DFT results

compound & symmetry & system & theory & remark & principal ⁸⁷Sr hyperfine value (smallest in size) [MHz] & principal ⁸⁷Sr hyperfine value (middle in size) [MHz] & principal ⁸⁷Sr hyperfine value (largest in size) [MHz] \\
\hline
monoclinic HfO2 & P21/c & C-Sr pair (C(O)–Sr(Hf)), charge -1, spin 1/2, on the O site with 3 Hf at a mean 2.08 Å, about C1 symmetry, nucleus: Sr with 6 O at 2.27 to 2.48 Å, part of the defect, 2.86 Å from the atom with the most spin & HSE06 hybrid DFT & the isotropic part lacks core polarization & 1.31 & 1.85 & 2.38 \\